Simulation summary

[DFT-HSE06] HfSn2S4 [Pnma], carriers: electrons: minimum vertical separation between the two lowest conduction bands near the CBM (HSE06, up to 5 eV) = 0.00 eV, limited density-of-states mass md for electrons with the HSE06 hybrid functional = 1.37 m_e